DFT results

With r2SCAN+rVV10, we obtain for the (100) face of orthorhombic BaSrMnSe₃ (space group Pnma, orthorhombic) (Ba-terminated, with Se beneath) an offset of occupied surface levels above the VB edge of 0.14 eV and an average surface stress (fxx + fyy)/2 (positive in tension) of 0.1 N/m.

Calculations on the (101̄1) face of trigonal Tl₂SnAs₂S₆ (space group P3̄, trigonal) (S-terminated, with Tl beneath) with r2SCAN+rVV10 yield an offset of occupied surface levels above the VB edge of 0.14 eV and an average surface stress (fxx + fyy)/2 (positive in tension) of 0.6 N/m.

With r²SCAN, we obtain for the (100) face of orthorhombic barium germanate (Ge-terminated, with Ba₂O₆ beneath) an offset of occupied surface levels above the VB edge of 1.00 eV and an average surface stress (fxx + fyy)/2 (positive in tension) of -0.7 N/m.

Calculations on the (100) face of tetragonal CrTiMoO₆ (space group P4₂nm, tetragonal) (terminated by 3 O, with CrTiMo beneath) with r2SCAN+U yield an offset of occupied surface levels above the VB edge of 0.48 eV and an average surface stress (fxx + fyy)/2 (positive in tension) of 1.0 N/m.

Calculations on the (101) face of tetragonal Na₂ZnV₂O₇ (space group P4̄2₁m, tetragonal) (terminated by O (out of 3 O), with Na, 2 O (out of 3 O) and V beneath) with r²SCAN yield an offset of occupied surface levels above the VB edge of 0.41 eV and an average surface stress (fxx + fyy)/2 (positive in tension) of 0.1 N/m.

With r2SCAN+U, we obtain for the (0001) face of 6H-A phase of Ba₃NiSb₂O₉ (terminated by a half-occupied layer of Ni, with BaO₃ beneath) an offset of occupied surface levels above the VB edge of 0.22 eV, an onset of empty surface states below the bulk CB edge of 0.47 eV and an average surface stress (fxx + fyy)/2 (positive in tension) of -1.3 N/m.

With r²SCAN, we obtain for the (11-22) surface of CaSiTeO6 (space group P312) (ending in O over O) an offset of occupied surface levels above the VB edge of 1.32 eV, an onset of empty surface states below the bulk CB edge of 0.81 eV and an average surface stress (fxx + fyy)/2 (positive in tension) of 0.6 N/m.

Calculations on the (100) surface of ZrRhBi (space group F-43m) (ending in half a plane of Rh over ZrBi) with r²SCAN yield an offset of occupied surface levels above the VB edge of 0.55 eV, an onset of empty surface states below the bulk CB edge of 0.42 eV and an average surface stress (fxx + fyy)/2 (positive in tension) of 1.0 N/m.

Calculations on the (10-1) surface of M'-YTaO4 (space group P2/c) (ending in O over O and YTa) with r²SCAN yield an offset of occupied surface levels above the VB edge of 0.61 eV and an average surface stress (fxx + fyy)/2 (positive in tension) of 2.0 N/m.

Calculations on the (100) face of topaz-type Al₂GeO₄F₂ (terminated by 2 O, with O beneath) with r²SCAN yield an offset of occupied surface levels above the VB edge of 1.53 eV, an onset of empty surface states below the bulk CB edge of 0.36 eV and an average surface stress (fxx + fyy)/2 (positive in tension) of 0.1 N/m.

With r²SCAN, we obtain for the (010) face of monoclinic Y₂Mo₄O₁₅ (space group P2₁/c, monoclinic) (O-terminated, with O, O, Mo, O and O beneath) an offset of occupied surface levels above the VB edge of 0.24 eV and an average surface stress (fxx + fyy)/2 (positive in tension) of 0.1 N/m.

With r²SCAN, we obtain for the (101) face of tetragonal Al₂GeS (space group I4̄2d, tetragonal) (terminated by a half-occupied layer of Al, with S, Al and Ge beneath) an offset of occupied surface levels above the VB edge of 0.58 eV, an onset of empty surface states below the bulk CB edge of 0.42 eV and an average surface stress (fxx + fyy)/2 (positive in tension) of 1.8 N/m.